Formula	Symmetry	Case	Functional	Volume [Å³ per atom]
Hf4V5	I4/mmm	-	PBEsol	16.6
Au3BiTe4	C2/m	-	r²SCAN	27.7
Co7Fe	Fm-3m	-	MEAM (force field)	11.2
BaLaO6SrTa	Cm	+3% uniaxial strain along [001]	PBEsol	15.6